Calculated properties

Compound & Space group & System & Method & Remark & Result \\
\hline
gaseous AlCl3(CO) & - & name: carbonyltrichloroaluminium & binary-encounter-Bethe (BEB) theory on G0W0 levels//ωB97X-D3(BJ) & not checked against measurements & total EI cross section (12 eV) 0.0328 Å²; total EI cross section (15 eV) 1.84 Å²; total EI cross section (20 eV) 5.43 Å²; total EI cross section (30 eV) 10.5 Å²; total EI cross section (50 eV) 14.5 Å²; total EI cross section (70 eV) 15.2 Å² \\
elementary step (CH3)2NNH2* → CH3N(CH2)NH2* + H* over Mo(110) in the presence of 1.7 adsorbed PhEt molecules per nm² & - & 1.75 nm² cell, PhEt: ethylbenzene & harmonic transition-state theory on optB88-vdW//rev-vdW-DF2 & the same calculation in rev-vdW-DF2 missed its lab check on clean surfaces' barriers; the search may have missed a lower arrangement of the layer; any barrier to entering the layer is left out; may be too fast, as any rise to the separated fragments isn't counted & log10(s$_{r}$) at 300 °C, with s$_{r}$ the reactive sticking coefficient without blocking by the layer 0.0 \\
Ni(CH$_{2}$CHCH$_{2}$)$_{2}$ + SiH$_{3}$N(CH$_{3}$)$_{2}$ → Ni(CH$_{2}$CHCH$_{2}$)(N(CH$_{3}$)$_{2}$) + SiH$_{3}$CH$_{2}$CHCH$_{2}$ ligand-transfer reaction in the gas phase & - & - & r2SCAN-D4//ωB97X-D3(BJ) (ωB97X-V for some structures) & not checked against measurements & 298 K enthalpy of the transition structure for elementary step 2 of 2 on the singlet PES relative to infinitely separated reactants 93.2 kJ mol⁻¹ \\
amorphous In-Ga oxide (In:Ga = 2:1) & - & In atom (with a share of the trapped electrons; neighbours O at 2.17, 2.17, 2.24, 2.27 and 2.33 Å; H at 2.38 Å; nearest metal In at 3.09 Å; 1.96 Å from the defect) at an O vacancy holding one H (charge -1; as H on metal; the missing O was bonded to 2 In and 2 Ga; nearest metals In at 1.6 Å, In at 2.0 Å, Ga at 2.2 Å, Ga at 3.0 Å and Ga at 3.3 Å) & r2SCAN meta-GGA & not checked against measurements; a learned potential made the glass; it may ionize in a larger cell; metals trap two of the electrons, and in HSE06 such forms are almost never as stable as charge +1; includes a lasting rearrangement of the glass; without the cell's charged background, about 0.2 eV higher per unit of positive charge; with the core hole its sign may differ & initial-state contribution to the In 1s binding energy shift from the average over In atoms in the defect-free film 0.18 eV; In 1s binding energy shift in the initial-state approximation, relative to the same atom without the defect 0.58 eV \\
bare AlN(10-10) & - & etch step CCl4(g) → CCl3 (on 2 Al) + Cl (on 1 Al), where the CCl3 is held only through its Cl, with no bond from its C to the surface (CCl4 breaking its C-Cl bond), 0.93 nm² cell & r2SCAN+rVV10 & charges from the smooth valence density & sum of the Bader charges of the atoms from the gas phase at the TS -0.31 e \\
Co_6 cluster on α-cristobalite SiO$_{2}$(101) functionalized with Cl at 4.9 per nm² & - & minimum-energy configuration found, non-reacted with the surface & HSE06+D3(BJ)//r2SCAN+rVV10 & the same calculation in r2SCAN+rVV10 missed its lab check; rests on an intact structure that is metastable against reacting with the surface & cohesive energy per atom of the adsorbed cluster, including its bonding to the surface, vs. free atoms (positive = bound) 1.67 eV; fragmentation energy into adsorbed clusters of 4 and 2 atoms 3.08 eV \\
interstitial H near the HfSiO$_{4}$/Si(001) interface & - & a-HfSiO$_{4}$, 0.2 Å from interface 2 (bottom Si(001) face against HfSiO$_{4}$), 1 O neighbours for q = +1, 1 Si neighbours for q = -1 & HSE06 hybrid DFT & one site in one model & net spin magnetic moment in charge state -1 0.00 μB; nearest-neighbor distance of the H atom, to Si, charge state -1 1.480 Å; q$_{IAO}$(H), charge state -1 -0.13 e \\
ZnSe (F-43m) with Cu on 6.25% of the Zn sites (1.4×10²¹ cm⁻³) & - & periodic array of neutral dopants, at the undoped r2SCAN lattice, no spin-orbit coupling & LAK on r2SCAN geometries & not checked against measurements; its carriers are neither clearly free nor bound; the valence band edge is ill-defined & calculated mean energy of the minority-spin Cu d level in the gap (above the valence band edge) 0.070 eV; calculated bottom of the minority-spin Cu d level in the gap (above the valence band edge) -0.12 eV; calculated top of the minority-spin Cu d level in the gap (above the valence band edge) 0.340 eV; filling of the minority-spin Cu d level in the gap 75 %; share on Cu of the minority-spin Cu d level in the gap 52 % \\
otherwise H-covered Si(001)-2×1 & - & band of the symmetric C-H stretch of CH3 bonded to Si (one mode per cell) at the reacting site after the step SiH3CH3(g) → SiH3* + CH3* (at the two atoms of one dimer (bare Si and bare Si)), 2.4 nm² cell & rev-vdW-DF2 & not checked against measurements; the product may have lower forms & infrared intensity per cell for polarization perpendicular to the surface 1.8 km/mol \\
NaCl-type CaO with 8 Ba substituted for Ca per 16 formula units & - & one SQS supercell relaxed to zero stress, P1 symmetry, pseudocubic a ≤ b ≤ c & PBEsol on r2SCAN+rVV10 geometries & not checked against measurements & a-axis Born effective charge averaged over the Ba atoms 2.76 e; mean Born effective charge Z*$_{bb}$ of Ba 2.77 e; average Born effective charge of Ba along the c axis 2.68 e; a-axis Born effective charge averaged over the Ca atoms 2.34 e; mean Born effective charge Z*$_{bb}$ of Ca 2.34 e; average Born effective charge of Ca along the c axis 2.37 e \\
W & Pm-3n & dissolved Si & PBEsol on r2SCAN geometries & the same calculation in r2SCAN missed its lab check on differences between solutes & Q$_{vac}$ (equilibrium, from the most stable site) 6.08 eV \\
Ru at the coincidence-site-lattice interface Ir(111)/bcc Ta(110) & - & areal solute density 1/0.77 nm⁻², commensurate 6:5 surface cells, θ = 19.5°, ε(Ta) = 0.8%, -1.3% & r2SCAN meta-GGA & not checked against measurements; an idealized interface, with no sites tried inside the Ta & min E$_{seg}$ vs. substitutional solute in bulk Ir (E$_{seg}$ < 0: segregation favored) 0.04 eV \\
baddeleyite-type hafnium oxide & - & calcium–hydrogen complex (Ca$_{\mathrm{Hf}}$–H$_{\mathrm{i}}$), total magnetization (μB): 1 for q = -2, 0 for q = -3, metastable minimum for q = -2 & r2SCAN meta-GGA & one charge is never the lowest (negative U); the pair isn't bound at some charges; this method missed its lab check & ε(2-/3-) − E$_{v}$ 2.31 eV; E$_{c}$ − ε(2-/3-) 2.28 eV \\
clean Ag(111) surface & - & O atom (in OH; bonded to H, and to 3 Ag of the surface) of the adsorbed product of the step H2O → OH* + H* (H2O dissociates at a bond to H), surface concentration Γ = 0.87 nm⁻² & r2SCAN ΔSCF on r2SCAN+rVV10 geometries & not checked against measurements; the product may have lower forms & XPS chemical shift of O 1s vs. O bonded to 2 H in H$_{2}$O(g) (adsorbate-free surface work function added) -5.30 eV; initial-state O 1s binding energy shift (vs. O bound to 2 H in gaseous H$_{2}$O, work function of the adsorbate-free surface added) -0.23 eV; final-state (FS) term of the O 1s CLS (ref. O bound to 2 H in H$_{2}$O gas, adsorbate-free surface WF added) -5.07 eV \\
amorphous Ga-Zn oxide (Ga:Zn = 1:1) & - & Ga atom (bonded to 4 O; 3.50 Å from the defect) at an O vacancy (charge +2; the missing O was bonded to 2 Ga and 1 Zn; nearest metals Zn at 2.0 Å, Ga at 2.2 Å, Ga at 2.9 Å, Zn at 3.3 Å and Ga at 3.5 Å) & HSE06 on r2SCAN geometries & such values missed their lab check; a learned potential made the glass & ⁷¹Ga QCC (C_Q) 19.1 MHz \\
gaseous C2F5CN & - & name: pentafluoropropionitrile & binary-encounter-Bethe (BEB) theory on G0W0 levels//ωB97X-D3(BJ) & not checked against measurements & Maxwellian EII rate coefficient at kT_e = 2 eV 2.7e-17 m³/s; Maxwellian EII rate coefficient at kT_e = 3 eV 4.5e-16 m³/s; Maxwellian EII rate coefficient at kT_e = 5 eV 5.3e-15 m³/s; Maxwellian EII rate coefficient at kT_e = 10 eV 4.4e-14 m³/s \\
Ge$_{4}$SeS$_{3}$ & P-1 & chlorine replacing sulfur (Cl$_{\mathrm{S}}$), chemically ordered alloy, 2i site, 3 Ge neighbors, mean bond length 2.44 Å & DD-RSH-CAM & - & nearest-neighbour Cl–Ge distance, charge state +1 2.53 Å; Cl dopant offset from the lattice site at q = +1 0.10 Å; nearest-neighbour Cl–Ge distance, charge state -1 2.43 Å; Cl dopant offset from the lattice site at q = -1 0.46 Å \\
gaseous Ti(CH3O)(CH3)Cp2 & - & - & ωB97X-D3(BJ) & - & permanent electric dipole moment (μ) 1.33 D \\
alpha-Al2O3 & R-3c & Ca on Al's site, charge 0, spin 1/2, about C1 symmetry, nucleus: Al with 6 O at 1.80 to 2.15 Å, 1.86 Å from the atom with the most spin & HSE06 hybrid DFT & - & ²⁷Al nuclear quadrupole coupling constant (NQCC) -6.51 MHz; η$_{Q}$ 0.77; Voronoi spin population of the atom -0.007 electrons; atomic s spin population ρ$_{s}$ (PAW sphere) -0.003 electrons; p-projected spin magnetization within the atom's PAW sphere -0.004 electrons; atomic d spin population ρ$_{d}$ (PAW sphere) -0.001 electrons \\
MoC & P-6m2 & dissolved Cd, rich limits set by the pure elements or spontaneous vacancies, ignoring other compounds & r2SCAN meta-GGA & this method missed its lab check & activation energy for Mo-vacancy-mediated diffusion at equilibrium under Mo-rich conditions, referenced to the most stable site 8.74 eV; activation energy for Mo-vacancy-mediated diffusion at equilibrium under C-rich conditions, referenced to the most stable site 8.31 eV \\
amorphous La2O3 & - & reaction La-O + CH3OH → La-OCH3 + H-O of one molecule with one La-O bond, lowest found in a search over such bonds & r2SCAN on r2SCAN+rVV10 geometries & the same calculation in r2SCAN+rVV10 missed its lab check on reaction energies; a learned potential made the glass; the search is unsure in glasses with a metal; may be too high, as the bonds picked for it gave no value; the attacked bond doesn't fully break & reaction energy relative to the gas-phase molecule and the pristine glass (negative = exothermic) -0.53 eV \\
zinc-doped InSb (F-43m) with a dopant concentration of 4.5×10²⁰ atoms/cm³ (3.12% of the indium replaced) & - & ordered doping with neutral centers, lattice parameters constrained to undoped r2SCAN+rVV10 values, excluding spin-orbit coupling & LAK on r2SCAN geometries & not checked against measurements & valence band maximum minus Fermi energy for the pristine crystal with an equal number of holes in the rigid-band picture 0.198 eV; electronic density of states at E$_{F}$ from the undoped band structure, held rigid with the same number of valence band holes 3.6e+21 per eV per cm³ \\
a-InGaZnO (In:Ga:Zn = 1:3:6) & - & O atom (bonded to 2 Ga and 2 Zn; 3.07 Å from the defect) at an O vacancy (charge 0; the missing O was bonded to 2 Ga and 2 Zn; nearest metals Ga at 1.5 Å, Zn at 1.6 Å, Zn at 2.3 Å, Ga at 2.7 Å and Ga at 3.5 Å) & HSE06 on r2SCAN geometries & such values missed their lab check; a learned potential made the glass & ¹⁷O quadrupole coupling constant (C_Q) -2.04 MHz \\
InAlP$_{2}$ (space group P-4m2) in which Si replaces 3.12% of the Al atoms (3.4×10²⁰ cm⁻³) & - & ordered alloy, periodic dopants in charge state q = 0, undoped lattice parameters from r2SCAN, w/o SOC & LAK on r2SCAN geometries & not checked against measurements & no. of mobile electrons per dopant atom 1 \\